[hybrid DFT (HSE06)] monoclinic hafnium oxide (P21/c), N_O defect, charge 0, spin 1/2, on the O site with 3 Hf at a mean 2.08 Å, about C1 symmetry, nucleus: O with 3 Hf at 2.05 to 2.13 Å, 2.79 Å from the atom with the most spin (remark: this charge is never the stable one): isotropic ¹⁷O hyperfine coupling a = -6.73 MHz, axial ¹⁷O hyperfine coupling b (A∥ = a + 2b) = -4.44 MHz, quadrupole coupling eQVzz/h of ¹⁷O = -0.61 MHz, field-gradient asymmetry η = 0.89, net spin on the atom (in its Voronoi cell) = 0.026 electrons, net s spin on the atom (in its PAW sphere) = 0.001 electrons
[r2SCAN on HSE06 geometries] monoclinic zirconia, Zr_i defect, charge -1, spin 1/2, about C1 symmetry, nucleus: O with 4 Zr at 2.14 to 2.26 Å, 2.15 Å from the atom with the most spin (remark: in a test radical the isotropic part was over 25% off the all-electron value): isotropic ¹⁷O hyperfine coupling a = -6.38 MHz, axial ¹⁷O hyperfine coupling b (A∥ = a + 2b) = -2.20 MHz